First-principles data

compound, case, theory, net Bader charge of the reacting Ir atom at the saddle point [e], net Bader charge of the reacting Mo atom at the saddle point [e], net Bader charge of the reacting Cl atom at the saddle point [e]
uncovered Ir(111) surface, "reaction MoCl5 → MoCl4* + Cl* (dissociative adsorption), 1.02 nm² surface cell", r²SCAN+rVV10, -0.21, 1.64, -0.40